Simulation summary

Formula, Space group, Method, Volume per atom [A^3/atom]
monoclinic In₆O₈(O₂), "P2₁/c, monoclinic", DFT (r2SCAN), 12.8
Z-phase CrTaN, P4/nmm, DFT-PBEsol, 10.9